Calculated properties

LAK predicts that RuCo2IrSi8 (Cmmm) (remark: doubtful: it includes the strain energy of another functional's geometry) has an energy of mixing from RuCo3Si8 and RuIr3Si8 in the Cmmm structure of -12.01 meV/atom.